DFT results

In4AlP3Sb2 (Imm2) / MACE-MPA-0 (machine-learned potential) / bulk modulus: 57 GPa
Y2HfP3 (I4/mmm) / SevenNet-l3i5 (machine-learned potential) / bulk modulus: 100 GPa